DFT results

crystal, theory, remark, result, expt.
tetragonal Cu2CdSnS4(103) deposited on tetragonal CuInSe2(103), r2SCAN+rVV10, -, separation work 1.27 J/m²; shortest distance across the interface 2.41 Å; interfacial dipole energy -0.312 eV, -
hexagonal MnSb(10-10) deposited on hexagonal SrIn2P2(10-10), r2SCAN+rVV10, -, shortest distance across the interface 2.60 Å; interfacial dipole energy 1.22 eV, -
tetragonal Ba2CaWO6(001)/cation-ordered rock-salt Li3NbO4(100), r2SCAN+rVV10 with HSE06 band edges, -, valence band offset E_v(Ba2CaWO6) − E_v(Li3NbO4) 0.404 eV; conduction band offset E_c(Ba2CaWO6) − E_c(Li3NbO4) -0.835 eV, -
ScZr on an a-Al2O3 substrate, DFT (r2SCAN), a learned potential made the glass, workfunction of the detached gate metal 3.13 eV; rigid work of separation 4.02 J/m², -
hexagonal MgB2(0001) deposited on orthorhombic V2MoO8(010), r2SCAN+rVV10, this method failed a lab check: work of separation, separation work 3.61 J/m², -
cubic NdSe(100) deposited on tetragonal PbTiO3(210), r2SCAN+rVV10, -, shortest distance across the interface 2.32 Å; interfacial dipole energy -0.609 eV, -
"trirutile MgSb2O6(001)/cubic Ge(100), coincidence cell 2", r2SCAN+rVV10 with HSE06 band edges, -, valence band offset E_v(MgSb2O6) − E_v(Ge) -2.68 eV; conduction band offset E_c(MgSb2O6) − E_c(Ge) -0.0811 eV, -
"P-3m1 BaMg2Sb2(0001) on Pm-3m BaSnO3(110), fit 2", r2SCAN+rVV10, -, separation work 1.16 J/m²; shortest distance across the interface 1.92 Å; interfacial dipole energy -0.495 eV, -
fcc Cu(110) deposited on chalcopyrite ZnSnSb2(110), r2SCAN+rVV10, -, shortest distance across the interface 2.51 Å; interfacial dipole energy 0.0172 eV, -
Sn(100) coating on SiO2(100) (rutile structure), r2SCAN+rVV10 with HSE06 band edges, -, electron Schottky barrier 2.05 eV, -
cubic Ca(110) deposited on hexagonal Nb3S4(10-10), r2SCAN+rVV10, -, shortest distance across the interface 2.59 Å, -
Ni(001) coating on HfO2(001) (tetragonal zirconia structure), r2SCAN+rVV10 with HSE06 band edges, -, electron Schottky barrier 1.86 eV, "Ni on HfO2: Schottky barrier for electrons = 3.4 eV (ALD film on (100) Si, internal photoemission)"